First-principles data

| formula | symmetry | system | method | remark | result |
|---|---|---|---|---|---|
| AcRuGe3 | Pm-3n | (110) surface | r2SCAN | perhaps lowered by a distortion | surface energy σ 0.94 J m-2 |
| HfZrTiN<sub>3</sub> | P3<sub>1</sub>12 | - | r2SCAN | - | modulus of rigidity 167 GPa; E-modulus 409 GPa |
| Sc2Cr3O12 | Fmm2 | - | r2SCAN+rVV10 | - | E<sub>hull</sub> (compound itself excluded from the hull) 36 meV per atom |
| Rb<sub>2</sub>WO<sub>4</sub> | I4/mmm | - | r2SCAN | - | ρ<sub>calc</sub> 6.22 g/cm3; cohesive energy 5.20 eV atom⁻¹ |
| HfCu<sub>2</sub>P<sub>2</sub> | P-3m1 | - | r2SCAN | - | modulus of rigidity 71 GPa; E-modulus 183 GPa |
| LiCuO2 | P21/c | - | r2SCAN+U | - | ΔH<sub>f</sub> -1.23 eV atom⁻¹ |
| Bi2Mg7O10 | P21 | - | r2SCAN+U | - | calculated band gap E<sub>g</sub> 1.79 eV |
| AgMg<sub>2</sub>AlTe<sub>4</sub> | I-42m | Li<sub>Mg</sub> | the study of a defect (r2SCAN+rVV10, against HSE06's band edges, with one trapped carrier's self-interaction removed) | - | dopant formation energy ΔE<sub>f</sub> at E<sub>F</sub> = E<sub>VBM</sub> + E<sub>g</sub>/2 -0.01 eV |
| Ca<sub>4</sub>InO | Cmcm | (010) surface plane | r2SCAN+rVV10 | - | work function φ 2.99 eV |
| RuVO<sub>2</sub>F<sub>6</sub> | Amm2 | - | r2SCAN+rVV10 | - | calculated monolayer E<sub>g</sub>,dir − E<sub>g</sub> 0.00 eV; depth of the highest occupied state below the vacuum level in an isolated layer 9.39 eV; vacuum level difference across the freestanding monolayer 0.00 eV; calculated band gap shift of the free-standing single layer relative to the bulk 0.04 eV; net magnetic moment per unit area of a freestanding monolayer 0 μB per nm² |
| Hf<sub>2</sub>GaAl | I4<sub>1</sub>md | - | r2SCAN | - | magnetic moment 0.00 μB/atom |
| K<sub>3</sub>Cu<sub>2</sub>Au<sub>11</sub> | C2/m | - | r2SCAN | - | ΔH<sub>f</sub> -0.23 eV atom⁻¹ |
| U<sub>4</sub>Zr<sub>5</sub>C<sub>9</sub> | C2/m | (10-2) surface plane | r2SCAN | - | surface energy σ 1.89 J m-2 |
| Nd<sub>2</sub>GaAlO<sub>6</sub> | P2<sub>1</sub>/c | (11-2) surface plane | r2SCAN | 4f levels left out | ionisation energy 6.61 eV |
| BiCu<sub>3</sub>Se<sub>4</sub> | I-42m | - | r2SCAN | - | modulus of rigidity 17 GPa; E-modulus 47 GPa |
| Ag<sub>2</sub>HgSnSe<sub>4</sub> | Pmn2<sub>1</sub> | - | HSE06 | - | calculated band gap E<sub>g</sub> 0.43 eV |
| In<sub>2</sub>Ga<sub>13</sub>RhO<sub>24</sub> | P-1 | (110) surface plane | r2SCAN | - | surface energy σ 0.67 J m-2 |
| α-CoV<sub>2</sub>O<sub>6</sub> | - | - | r2SCAN+U | - | ρ<sub>calc</sub> 4.24 g/cm3; E<sub>hull</sub> (compound itself excluded from the hull) -4 meV per atom |
| CuTe | P-3m1 | no spin | optB86b-vdW | - | calculated band gap E<sub>g</sub> 0.00 eV |
| CrAlSb2 | Imm2 | (110) surface | r2SCAN+rVV10 | - | surface energy σ 0.99 J m-2 |
| β-UO<sub>2</sub>(OH)<sub>2</sub> | - | (001) surface plane | r2SCAN+rVV10 | - | surface energy σ 0.32 J m-2 |
| CoNi<sub>2</sub>Cu<sub>4</sub> | R-3m | - | r2SCAN | - | cell volume per atom 11.1 Å³/atom |
| In<sub>3</sub>AsTe<sub>3</sub> | Cm | (511) surface plane | r2SCAN+rVV10 | - | surface energy σ 0.51 J m-2 |
| TiMo<sub>2</sub>Au | P4/nmm | - | r2SCAN | - | ΔH<sub>f</sub> -0.27 eV atom⁻¹ |